r2SCAN gives Ba2ZrRuO6 (Fm-3m) a volume of 13.8 Å³/atom.

r2SCAN+rVV10 gives Na2LiPuCl6 (R3) an energy of formation of -2.24 eV/atom.

r2SCAN predicts that Mg<sub>3</sub>Ni<sub>2</sub>PdIn<sub>3</sub> (P-62m) has a resistivity times mean free path along worst axis of 15.3 ×10⁻¹⁶ Ω m².

r2SCAN predicts that Mg<sub>2</sub>Cu<sub>5</sub>Ga<sub>4</sub> (Fmmm) has a mean Bader charge (Mg) of 1.57 e, a mean Bader charge (Cu) of -0.43 e and a mean Bader charge (Ga) of -0.25 e.